With N12-SX, we obtain for the (010) surface of InAl3P2As2 (Cm) (10.0-Å-thick slab) a VBM depth below vacuum of 5.77 eV.
With r²SCAN+SOC, we obtain for the (110) surface of intermetallic Ta5Ru (P4/mmm) (11.3-Å-thick slab) (remark: doubtful: it includes the strain energy of another functional's geometry) a γ_surf of 2.78 J/m2.
Calculations on the P_B defect in palladium boride Pd2B (Pnnm) (1 of 8 replaced) with MVS yield a density of states N(E) averaged over approximately E_F ± 0.4 eV of 0.242 states/eV per atom.
Calculations on the (11-20) surface of intermetallic Mg3Y4Bi (R-3m) (8.0-Å-thick slab) with HSE12s (remark: doubtful: it includes the strain energy of another functional's geometry) yield a γ_surf of 0.87 J/m2.
Calculations on the (001) surface of intermetallic AuAg3 (Cmcm) (4.7-Å-thick slab) with BLYP yield a workfunction of 4.49 eV.
Calculations on the (100) surface of intermetallic MnCo4Ni8 (C2/m) (11.7-Å-thick slab) with HSE06 (remark: doubtful: it includes the strain energy of another functional's geometry) yield a γ_surf of 1.85 J/m2.
Calculations on the (100) surface of intermetallic Cu8In (I4/mmm) (11.6-Å-thick slab) with HSE06 (remark: doubtful: it includes the strain energy of another functional's geometry) yield a γ_surf of 1.41 J/m2.
With HSE06, we obtain for the W_Ta defect in tantalum niobium molybdenum phosphide TaNbMoP3 (P3m1) (1 of 4 replaced) a density of states N(E) averaged over approximately E_F ± 0.4 eV of 0.309 states/eV per atom.
Calculations on the (010) surface of intermetallic Au3InAl (P2_1/m) (8.5-Å-thick slab) with PBEsol (remark: doubtful) yield a density of states N(E) averaged over approximately E_F ± 0.2 eV of 0.333 states/eV per atom.
Calculations on MgCd2S2Te (P3m1) with r²SCAN+D4+SOC yield an electron band mass of 0.16 m₀.
With revTPSS, we obtain for the neutral Vac_P defect (next to 3 Al and 1 Ga) in GaAl2P2As (Cm) (36-atom cell, μ_i = μ_i(pure element)) (remark: doubtful: it includes the strain energy of another functional's geometry) a ΔE_f of 4.09 eV.
Calculations on V2WMoS8 (P-6m2) with PBEsol yield a density of states N(E) averaged over approximately E_F ± 0.4 eV of 0.279 states/eV per atom, an electron spin polarization in an energy window around E_F of -21.11 % and a max. atomic spin moment m_s of 0.889 μ_B.
Calculations on Bi substituting for Te (site 3 of 6) in MgCd2Te3 (P3m1) (1 in 18) with HSE06 yield a calculated max. energy gap near E_F of 1.252 eV and a calculated occupied-unoccupied gap of 0.000 eV.
With LDA, we obtain for a 2D form of ordered MoSe0.5Te1.5 (P2/m) (layer count 4) a VBM depth below vacuum of 5.05 eV.
With PBEsol+DMFT, we obtain for the Pt_Ni defect (site 3 of 3) in intermetallic PdNi5 (P-3m1) (Pt doping level: 20%) a largest lasting magnetic moment of any d shell in the paramagnetic regime of 0.486 μ_B and a highest instantaneous on-site magnetic moment of the d electrons of 1.060 μ_B.
Calculations on YZn2Ge2 (Cmcm) with PET-OMat-S (machine-learned potential) yield an E_form of -0.39 eV per atom.
With LDA, we obtain for the (11-20) surface of hafnium platinum nickel silicide Hf2PtNiSi2 (R3m) (8.3-Å-thick slab) a VBM depth below vacuum of 4.30 eV.
Calculations on a neutral Sn interstitial in Sn2Ge6SeTe7 (P1) (32-atom cell, from the pure elements) with r2SCAN (remark: doubtful: it includes the strain energy of another functional's geometry) yield a ΔE_f of 2.85 eV.
With PBEsol, we obtain for the Si_Ge defect in lanthanum copper germanide LaCu3Ge2 (P6_3/mmc) (1 of 12 replaced) a substitution energy of -0.07 eV.
Calculations on the (11-20) surface of HfTi2C2 (R-3m) (4.7 Å film) with HSE06 yield a workfunction of 3.26 eV.
Calculations on the Pd_Li defect (3-fold site) in anticotunnite Li2O (Pd doping level: 12.5%) with MGGAC yield a total spin moment m_s of the cell of 1 μ_B and a max. atomic spin moment m_s of 0.805 μ_B.
With PBEsol, we obtain for Cu5PdIn2SnSb (Pm) a density of states N(E) averaged over approximately E_F ± 0.4 eV of 0.284 states/eV per atom and a ΔH_mix relative to Cu6In2SnSb (Pmm2) and Pd6In2SnSb (Pmm2) of -30.03 meV atom⁻¹.
With HSE06, we obtain for Pt2Ni (I4/mmm) a total magnetic moment per atom of 0.57 Bohr magnetons per atom.
With PET-OMat-S (machine-learned potential), we obtain for the neutral P_As defect (site 2 of 3) in ordered GaP0.625As0.375 (P1) (32-atom cell, μ_i = μ_i(pure element)) a ΔE_f of -0.20 eV.
Calculations on a neutral In-on-La antisite in La6In2C (Fm-3m) (36-atom cell, from the pure elements) with PBEsol yield a ΔE_f of 0.23 eV.
With r²SCAN+SOC, we obtain for Sc7P3 (P63mc) a density of states N(E) averaged over approximately E_F ± 0.4 eV of 0.854 states/eV per atom.
With r2SCAN, we obtain for the (11-20) surface of strontium cobalt copper phosphide Sr2CoCuP2 (P-6m2) (3.9-Å-thick slab) a total magnetic moment per atom of 0.33 Bohr magnetons per atom.
Calculations on the (100) surface of CaRuAsF (P4/nmm) (8.1-Å-thick slab) with vdW-DF yield a density of states N(E) averaged over approximately E_F ± 0.2 eV of 0.356 states/eV per atom.
With PBEsol, we obtain for the neutral Vac_In defect (next to 1 Ge and 5 S) in In4GeS3 (I4/mmm) (32-atom cell, μ_i = μ_i(pure element)) a ΔE_f of 0.53 eV.
Calculations on a 2D form of HfPt2S2Se4 (C2/m) (layer count 2) with SevenNet-l3i5+D3(BJ) (machine-learned potential) yield a cleavage energy E_cl of 0.58 J/m2.
With r2SCAN, we obtain for the (10-10) surface of intermetallic Ta2VFe3 (P6_3/mmc) (12.6-Å-thick slab) (remark: doubtful) a density of states N(E) averaged over approximately E_F ± 0.2 eV of 0.889 states/eV per atom, an electron spin polarization in an energy window around E_F of 0.37 % and a max. atomic spin moment m_s of 2.630 μ_B.
With r²SCAN+SOC, we obtain for Au3Ga2Al (Pmmn) a density of states N(E) averaged over approximately E_F ± 0.4 eV of 0.270 states/eV per atom.